DFT results

Calculations on Mg$_{2}$Cd$_{2}$SSe$_{3}$ [No. 156] (+2% biaxial (11$\bar{2}$0) strain at constant perpendicular cell length) with DFT (LDA) yield a theoretical energy band gap of 0.93 eV.

With rVV10, we obtain for anti-CdI2-type dititanium monoxide (+4.5% shear, axes [11$\bar{2}$0] and [1$\bar{1}$00]) a theoretical energy band gap of 0.00 eV.